Simulation summary

1. wurtzite AlN (space group P6₃mc), Ti-for-Al substitution adjacent to an Y-for-Al substitution (Ti_Al–Y_Al), charge -1, spin 1, about Cs symmetry, nucleus: Al with 4 N at 1.85 to 1.92 Å, 2.87 Å from the atom with the most spin, mean of 2 alike: HSE06 e²qQ/h of ²⁷Al 1.87 MHz, η 0.36, net spin within the atom's Voronoi cell 0.020 electrons, s contribution to the site's PAW-sphere spin magnetisation 0.001 electrons, d-projected spin magnetization within the atom's PAW sphere 0.004 electrons